tetragonal Rb2LiAsI6 (I4) by r2SCAN+rVV10 -> Vzz(Rb) -1.61 ×10²¹ V/m², Rb-site field-gradient asymmetry parameter 0.41, magnitude of the Rb quadrupole coupling constant 5.21 MHz, highest-frequency Rb NQR line 2.68 MHz, Vzz(Li) 0.03 ×10²¹ V/m², Li-site field-gradient asymmetry parameter 0.00
rhombohedral AgAu4ZnAl2 (R-3m) by r2SCAN -> Vzz(Ag) 0.81 ×10²¹ V/m², Ag-site field-gradient asymmetry parameter 0.00, Vzz(Zn) -0.96 ×10²¹ V/m², Zn-site field-gradient asymmetry parameter 0.00, magnitude of the Zn quadrupole coupling constant 2.84 MHz, highest-frequency Zn NQR line 0.853 MHz
tetragonal Ba4Np3S10 (I4/mmm) by HSE06 -> theoretical lowest direct bandgap 2.41 eV
C5H9Cl2N3 (P21/c) by r2SCAN+rVV10 -> theoretical band-gap energy 3.30 eV